Computed values

Compound	Symmetry	Method	Modulus of rigidity (Hill average) [GPa]	Aggregate Young's modulus Y (VRH) [GPa]	C11 [GPa]	C12 [GPa]	C13 [GPa]	C33 [GPa]
tetragonal Mg₂ZnSe₂Te	I4̄m2, No. 119	SevenNet-0 (machine-learned potential)	17.04	45.37	72.58	23.60	37.35	62.17
trigonal Sr₂SI₂	P3̄m1, No. 164	PET-OMat-S+D3(BJ) (machine-learned potential)	10.74	27.34	43.15	12.71	11.68	27.03